Simulation summary

We ran revPBE+D3 on ZnSnS3 (P3m1) (started as Cm) and found that its energy relative to the P3m1 phase is 0.00 meV/atom. When 4H-SiC is calculated with PET-OMAD-S (machine-learned potential), the energy relative to the P3m1 phase is -206.5 meV/atom. When chalcopyrite ZnSnAs₂ (I-42d, #122) is calculated with PET-OMat-S (machine-learned potential), the energy relative to the P3m1 phase is -34.33 meV/atom. We ran r2SCAN on wurtzite SiGe (P6₃mc, #186) (remark: doubtful: it includes the strain energy of another functional's geometry) and found that its energy relative to the P3m1 phase is 17.57 meV/atom. We ran PBEsol on InAlN₂ (I-42d, #122) (remark: doubtful: it includes the strain energy of another functional's geometry) and found that its energy relative to the P3m1 phase is -83.15 meV/atom. We ran Stillinger-Weber (force field) on 15R-ZnS and found that its energy relative to the P3m1 phase is -0.01 meV/atom. We ran LDA on CuAu-ordered InGaSb₂ and found that its energy relative to the P3m1 phase is -6.88 meV/atom. We ran RPBE on CuPt-type InGaAs₂ and found that its energy relative to the P3m1 phase is -10.75 meV/atom.